Simulation summary

Q: What does hybrid DFT (HSE06) give for monticellite (CaMgSiO4) [Pnma]?
A: The total magnetic moment per atom is 0.00 μB per atom.

Task: estimate the DFT-PBE result for GdTh2As2Te [P63/mmc, No. 194].
Answer: total magnetic moment per atom 1.12 μB per atom

Q: What does DFT (r2SCAN) give for NaLiIn [I-4, No. 82]?
A: The total magnetic moment per atom is 0.00 μB per atom.

Task: estimate the DFT (r2SCAN) result for AgSnF6 [I4/mmm, No. 139].
Answer: total magnetic moment per atom 0.00 μB per atom

Q: What does r2SCAN+U give for Ba2FeAlO6 [P63mc, No. 186]?
A: The total magnetic moment per atom is 0.00 μB per atom.

Task: estimate the r2SCAN+rVV10 result for CsBe2(BO3)F2 [R32].
Answer: total magnetic moment per atom 0.00 μB per atom

Task: estimate the DFT (r2SCAN) result for KLa2Cu2As3 [R3m, No. 160].
Answer: total magnetic moment per atom 0.00 μB per atom

Task: estimate the r2SCAN+rVV10 result for tetragonal CsN3.
Answer: total magnetic moment per atom 0.00 μB per atom